DFT results

Within r2SCAN, orthorhombic W$_{4}$MgCaO$_{10}$ (space group Amm2, no. 38) (on the lattice of CaMgV4O10) is found to have a mean nearest-neighbour distance of 1.923 Å and a W-site bond distance averaged over the first neighbor shell of 1.839 Å. trigonal W$_{2}$TiS$_{8}$ (space group P-3m1, no. 164) (on the lattice of HfW2S8) was studied in r²SCAN+D3(BJ), where its mean nearest-neighbour distance equals 2.203 Å and its mean distance between the titanium site and the 6 closest atoms equals 2.431 Å. Within PBEsol, monoclinic YSbSe$_{3}$ (space group Cc, no. 9) (on the lattice of BiSbSe3) is found to have a mean nearest-neighbour distance of 2.703 Å and a mean distance between the yttrium site and the 6 closest atoms of 2.949 Å. Al2Ga2S5Se (space group C2) (+1.5% biaxial strain in the (001) plane, other dimensions held) was studied in HSE06, where its mean nearest-neighbour distance equals 2.414 Å, its shortest bond length from Se to its first coordination sphere equals 2.545 Å and its d$_{max}$ from Se to its first coordination shell equals 2.582 Å. Within rVV10, monoclinic Mn$_{2}$GeCl$_{6}$ (space group C2/m, no. 12) (spins 90° spiral) is found to have a mean nearest-neighbour distance of 2.566 Å. monoclinic Li$_{3}$Ag$_{2}$Au$_{4}$ (space group C2/m, no. 12) (on the lattice of Au4Cu2Li3) was studied in PBEsol, where its mean nearest-neighbour distance equals 2.658 Å and its mean distance between the silver site and the 12 closest atoms equals 2.731 Å. orthorhombic osmium disulfide (OsS$_{2}$) (space group Pnnm, no. 58) (on the lattice of FeS2) was studied in r2SCAN, where its mean nearest-neighbour distance equals 2.162 Å and its mean distance between the osmium site and the 6 closest atoms equals 2.252 Å. Within r2SCAN, orthorhombic Pd$_{5}$Si (space group Amm2, no. 38) (on the lattice of Cu5Si) is found to have a mean nearest-neighbour distance of 2.454 Å and a mean distance between the palladium site and the 12 closest atoms of 2.556 Å. Within PBEsol, hexagonal GaCr$_{3}$C$_{2}$ (space group P6$_{3}$/mmc, no. 194) (+1% uniaxial strain along [11-20], other dimensions held) is found to have a mean nearest-neighbour distance of 2.060 Å, a shortest bond length from C to its first coordination sphere of 1.916 Å and a d$_{max}$ from C to its first coordination shell of 2.050 Å. Within PBEsol, hexagonal PbMgSSe (space group P-6m2, no. 187) (+1.6% biaxial strain in the (0001) plane, other dimensions held) is found to have a mean nearest-neighbour distance of 2.827 Å, a shortest bond length from Se to its first coordination sphere of 2.751 Å and a d$_{max}$ from Se to its first coordination shell of 3.069 Å. Within r2SCAN, orthorhombic GaCoV$_{2}$ (space group Immm, no. 71) (+3.38% shear strain between [001] and [010]) is found to have a mean nearest-neighbour distance of 2.472 Å, a shortest bond length from Ga to its first coordination sphere of 2.473 Å and a d$_{max}$ from Ga to its first coordination shell of 3.004 Å. Within r²SCAN+rVV10, monoclinic GaTa$_{2}$Cl$_{6}$ (space group C2/m, no. 12) (on the lattice of V2GaCl6) is found to have a mean nearest-neighbour distance of 2.544 Å and a mean distance between the tantalum site and the 6 closest atoms of 2.517 Å. cubic ordered Ta$_{0.75}$Nb$_{0.25}$FeCoGa (space group P-43m, no. 215) (+3% biaxial strain in the (111) plane, other dimensions held) was studied in PBEsol, where its mean nearest-neighbour distance equals 2.534 Å, its shortest bond length from Ga to its first coordination sphere equals 2.526 Å and its d$_{max}$ from Ga to its first coordination shell equals 2.611 Å. ZnTi$_{2}$N MAX phase (+2% biaxial strain in the (0001) plane, other dimensions held) was studied in r2SCAN, where its mean nearest-neighbour distance equals 2.279 Å, its shortest bond length from N to its first coordination sphere equals 2.093 Å and its d$_{max}$ from N to its first coordination shell equals 2.093 Å. YCo2P2 (space group P4/nmm) (on the lattice of YRh2P2) was studied in r2SCAN, where its mean nearest-neighbour distance equals 2.485 Å and its Co-site bond distance averaged over the first neighbor shell equals 2.355 Å. monoclinic Ni$_{3}$Co$_{3}$Ge$_{2}$Si$_{4}$ (space group Pm, no. 6) (+1.12% shear strain between [100] and [010]) was studied in r2SCAN, where its mean nearest-neighbour distance equals 2.310 Å, its shortest bond length from Ni to its first coordination sphere equals 2.307 Å and its d$_{max}$ from Ni to its first coordination shell equals 2.978 Å. Within r2SCAN, tetragonal Pt$_{3}$Nb (space group I4/mmm, no. 139) (+2.4% biaxial strain in the (001) plane, other dimensions held) is found to have a mean nearest-neighbour distance of 2.853 Å, a shortest bond length from Pt to its first coordination sphere of 2.853 Å and a d$_{max}$ from Pt to its first coordination shell of 2.853 Å. monoclinic CuPtO$_{2}$ (space group P2/m, no. 10) (on the lattice of PtAgO2) was studied in PBEsol, where its mean nearest-neighbour distance equals 2.025 Å and its mean distance between the copper site and the 2 closest atoms equals 2.025 Å. tetragonal neodymium cuprate (Nd$_{2}$CuO$_{4}$) (space group I4/mmm, no. 139) (on the lattice of Dy2CuO4) was studied in PBEsol, where its mean nearest-neighbour distance equals 2.114 Å and its mean distance between the neodymium site and the 4 closest atoms equals 2.262 Å. Within PBEsol, tetragonal Cu$_{2}$YbBaSe$_{2}$F$_{2}$ (space group P4mm, no. 99) (on the lattice of BaEuCu2Se2F2) is found to have a mean nearest-neighbour distance of 2.439 Å. Within PBEsol, orthorhombic ordered Ga$_{2}$Se$_{0.5}$Te$_{2.5}$ (space group Imm2, no. 44) (on the lattice of Sb4SeTe5) is found to have a mean nearest-neighbour distance of 2.932 Å and a mean distance between the gallium site and the 6 closest atoms of 3.087 Å. trigonal magnesium hexafluorogermanate (MgGeF$_{6}$) (space group P-31c, no. 163) (on the lattice of MgTiF6) was studied in r2SCAN, where its mean nearest-neighbour distance equals 1.837 Å and its mean distance between the germanium site and the 6 closest atoms equals 1.812 Å. Within PBEsol, cubic Ni$_{6}$LuSe$_{8}$ (space group Fm-3m, no. 225) (on the lattice of LuCu6Se8) is found to have a mean nearest-neighbour distance of 2.423 Å and a mean distance between the nickel site and the 4 closest atoms of 2.390 Å. VCoSi (space group Pnma) (+3% biaxial strain in the (010) plane, other dimensions held) was studied in r2SCAN, where its mean nearest-neighbour distance equals 2.354 Å, its shortest bond length from Si to its first coordination sphere equals 2.259 Å and its d$_{max}$ from Si to its first coordination shell equals 2.573 Å. tetragonal WTa$_{8}$ (space group I4/mmm, no. 139) (+1.8% shear strain between [100] and [001]) was studied in r2SCAN, where its mean nearest-neighbour distance equals 2.805 Å, its shortest bond length from Ta to its first coordination sphere equals 2.792 Å and its d$_{max}$ from Ta to its first coordination shell equals 3.333 Å. Within r2SCAN, hexagonal GaV$_{2}$C (space group P6$_{3}$/mmc, no. 194) (+2.4% biaxial strain in the (10-10) plane, other dimensions held) is found to have a mean nearest-neighbour distance of 2.201 Å, a shortest bond length from V to its first coordination sphere of 2.016 Å and a d$_{max}$ from V to its first coordination shell of 2.036 Å. Within r2SCAN, monoclinic Y$_{5}$CsS$_{8}$ (space group C2/m, no. 12) (-3.6% biaxial strain in the (001) plane, other dimensions held) is found to have a mean nearest-neighbour distance of 2.711 Å, a shortest bond length from Cs to its first coordination sphere of 3.603 Å and a d$_{max}$ from Cs to its first coordination shell of 4.048 Å. hexagonal Ni$_{3}$Co$_{3}$Fe (space group P6$_{3}$/m, no. 176) (-3.6% biaxial strain in the (0001) plane, other dimensions held) was studied in PBEsol, where its mean nearest-neighbour distance equals 2.357 Å, its shortest bond length from Co to its first coordination sphere equals 2.346 Å and its d$_{max}$ from Co to its first coordination shell equals 2.424 Å. Within HSE06, wurtzite cadmium telluride (+3% shear strain between [0001] and [11-20]) is found to have a mean nearest-neighbour distance of 2.837 Å, a shortest bond length from Te to its first coordination sphere of 2.837 Å and a d$_{max}$ from Te to its first coordination shell of 2.847 Å. monoclinic Sn$_{2}$InSb$_{3}$ (space group Cm, no. 8) (on the lattice of AuSn2Sb3) was studied in PBEsol, where its mean nearest-neighbour distance equals 2.889 Å and its mean distance between the indium site and the 4 closest atoms equals 2.846 Å. monoclinic CuLaCdAsP (space group Cm, no. 8) (on the lattice of MgLaCuAsP) was studied in PBEsol, where its mean nearest-neighbour distance equals 2.580 Å and its Cd-site bond distance averaged over the first neighbor shell equals 2.662 Å. Within r²SCAN+D3(BJ), monoclinic ordered GeS$_{1.5}$Se$_{0.5}$ (space group Pm, no. 6) (on the lattice of Hf2S3Se) is found to have a mean nearest-neighbour distance of 2.482 Å and a mean distance between the germanium site and the 6 closest atoms of 2.509 Å.